Computed values

[BEEF-vdW] Ba3CaTe4 in Cmmm, neutral interstitial oxygen, 32-atom cell, from the pure elements (remark: doubtful: it includes the strain energy of another functional's geometry): formation energy = -1.51 eV
[SevenNet-0 (machine-learned potential)] V12RuGe3 in Pmmm, neutral vanadium vacancy (site 3 of 5), 32-atom cell, from the pure elements: formation energy = 1.93 eV
[MACE-MPA-0 (machine-learned potential)] Sc2ZrNiCu2Al3 in Amm2, neutral scandium-on-copper antisite defect, 36-atom cell, from the pure elements: formation energy = 2.02 eV
[r2SCAN] Sc2InN in Cmcm, neutral nitrogen vacancy, 32-atom cell, from the pure elements: formation energy = 4.59 eV
[PET-OMat-S (machine-learned potential)] CsH6AsC2Se2 in C2/c, neutral arsenic vacancy, 48-atom cell, from the pure elements: formation energy = 1.28 eV
[PBEsol+D3(BJ)] InSbCl6 in P312, neutral chlorine vacancy, 24-atom cell, from the pure elements (remark: doubtful: it includes the strain energy of another functional's geometry): formation energy = 2.77 eV
[PET-OMAD-S (machine-learned potential)] Ge3Si2C in P3m1, neutral carbon-on-germanium antisite defect (next to 3 Ge and 1 Si), 24-atom cell, from the pure elements: formation energy = 0.72 eV
[r2SCAN] Ba2CaBiO6 in R-3, neutral O vacancy, 30-atom cell, from the pure elements: formation energy = -0.71 eV
[WC] In3Ga2AlSb6 in P2, neutral indium vacancy (site 1 of 2), 24-atom cell, from the pure elements (remark: doubtful: it includes the strain energy of another functional's geometry): formation energy = 2.25 eV
[PET-OMat-S (machine-learned potential)] V6RhCu in Pm-3, neutral vanadium-on-copper antisite defect, 32-atom cell, from the pure elements: formation energy = -0.67 eV
[PBEsol] Zr2TiMo3N6 in P312, neutral zirconium-on-molybdenum antisite defect (site 3 of 3), 36-atom cell, from the pure elements: formation energy = -0.94 eV
[r²SCAN+rVV10] Ba2AuO2I in R-3m, neutral Au vacancy, 24-atom cell, from the pure elements (remark: doubtful: it includes the strain energy of another functional's geometry): formation energy = 2.30 eV